Calculated properties

compound & symmetry & system & theory & remark & result & observed \\
\hline
Zr6RuTe2 & P31m & Se substituting for Te, 1 in 6 & HSE06 & - & density of electronic states g(E) within roughly 0.4 eV on either side of the Fermi level 0.540 states/eV per atom & - \\
ScNi9In2 intermetallic & R-3m & - & r2SCAN & - & a 4.795 Å; lattice parameter c 23.47 Å & - \\
V2Ru3Zn intermetallic & P4/mmm & copper incorporated on the ruthenium sublattice (next to 6 Ru and 8 V), 1 of 12 replaced & r2SCAN & - & ΔE_sub 0.72 eV & - \\
Ni3AuIn2 intermetallic & P-6m2 & neutral indium monovacancy (9-fold site), relative to the pure elements, supercell of 36 atoms & TM & doubtful: it includes the strain energy of another functional's geometry & defect formation energy 3.42 eV & - \\
Ru2AgCu3 intermetallic & Amm2 & (010)-oriented surface, 3.8 Å slab & PBEsol & - & vacuum work function 4.50 eV & - \\
ThSi2-type YSi2 (110) & - & 13.8 Å slab & r2SCAN+SOC & - & theoretical bandgap energy 0.00 eV & bulk YSi2 (phase not stated): band gap = 0 eV (metallic, no gap) \\
RuCo2Ni2 intermetallic & C2/m & (100)-oriented surface, 10.8 Å slab & r2SCAN & - & density of electronic states g(E) within roughly 0.2 eV on either side of the Fermi level 1.032 states/eV per atom; DOS spin polarization near EF -52.59 %; max. atomic spin moment ms 2.014 μB & - \\
yttrium ruthenium gallium carbide (YRu2Ga2C) & P4/mmm & silver incorporated on the ruthenium sublattice, 1 of 8 replaced & LDA & - & density of electronic states g(E) within roughly 0.4 eV on either side of the Fermi level 0.486 states/eV per atom & - \\
ytterbium niobium oxide (YbNbO4) & I41/amd & - & HSE06 & - & V/N 13.9 A^3/atom & - \\
Ti3W5 intermetallic & C2/m & neutral antisite titanium on the tungsten sublattice (next to 4 Ti and 4 W), supercell of 24 atoms & r2SCAN & - & mean outward displacement of first-shell atoms from the defect site 0.036 Å; maximum host-atom displacement 0.058 Å & - \\
strontium nickel antimonide (Sr3Ni4Sb4) & I-42m & lanthanum incorporated on the strontium sublattice, 1 of 9 replaced & r2SCAN & - & a 7.937 Å; lattice parameter c 7.913 Å; ⟨d⟩ from the doped site to its 8 NNs 3.251 Å; volume change per atom -0.198 % & - \\
TiWMn4 intermetallic & F-43m & - & r2SCAN & - & density of electronic states g(E) within roughly 0.4 eV on either side of the Fermi level 1.325 states/eV per atom & - \\
D019 MoIr3 & - & - & OFR2 & - & density of electronic states g(E) within roughly 0.4 eV on either side of the Fermi level 0.634 states/eV per atom & - \\
ordered In0.25Al0.75As0.5Sb0.5 (11-20) & R3m & 6.4 Å slab & PBEsol & - & ionization potential (IP) 5.03 eV & - \\
Cs2CoSiO4 & Cmc21 & - & HSE06 & - & theoretical max. energy gap near EF 4.401 eV; theoretical energy gap between occupied and unoccupied states 4.401 eV; max. atomic spin moment ms 2.656 μB & - \\
potassium tin iodide (KSn2I5) & Fmmm & aluminum incorporated on the tin sublattice, 1 of 8 replaced & r2SCAN & - & a 12.66 Å; b 12.97 Å; lattice parameter c 15.78 Å; ⟨d⟩ from the doped site to its 8 NNs 3.592 Å; volume change per atom 0.778 % & - \\